Simulation summary

* MgMn3O(PO4)3 (P21/m): r²SCAN+U incompressibility 98 GPa
* L21 InAg$_{2}$Tb: r²SCAN shear modulus of elasticity 27.9 GPa, Young's modulus E 75.6 GPa, Poisson's ratio σ 0.35, mass per unit volume 9.68 g/cm3, bulk modulus (K) 86.6 GPa, A^U 2.1
* AuCu$_{9}$Pt$_{2}$ (P4/mmm): r²SCAN optical absorption per unit volume of a small spherical particle in water between 400 and 700 nm 19 μm²/μm³, optical absorption per unit volume of a small spherical particle in water between 700 and 1350 nm 3.9 μm²/μm³
* In$_{9}$Cu$_{2}$Y$_{3}$ (Immm): r²SCAN (remark: metallic, and in good metals electrons carry most of the heat) ratio of bulk modulus to shear modulus 2.10, longitudinal wave speed c$_{L}$ 3.86 km/s, S-wave velocity V$_{S}$ 2.08 km/s, mean sound velocity v$_{m}$ 2.33 km/s, θ$_{D}$ 243 K, κ$_{L}$,min 0.55 W/(m·K)
* Ba6Pt2Au (P-31m): r²SCAN+rVV10 average net Bader charge per Ba atom 0.84 e, average net Bader charge per Pt atom -1.78 e, average net Bader charge per Au atom -1.49 e
* CuGdBaTeSe$_{2}$ (Cmcm): r²SCAN+rVV10 shortest Cu–Se distance 2.47 Å, shortest Cu–Te distance 2.64 Å, shortest Gd–Se distance 2.91 Å, shortest Ba–Se distance 3.29 Å
* Nb3CS3 (P21/m): r²SCAN ω$_{p}$ 2.72 eV, √⟨v_F²⟩ 3.90 ×10⁵ m/s, product of resistivity and mean free path 29.6 ×10⁻¹⁶ Ω m², ω$_{p}$,min 1.05 eV, plasma frequency along the direction where it is highest 4.44 eV, ρλ product along the best axis 12.2 ×10⁻¹⁶ Ω m²
* Fe$_{3}$LaSi$_{2}$ (P6$_{3}$/mmc): r²SCAN d(log moment)/d(log volume) 1.09, bulk modulus (K) 110 GPa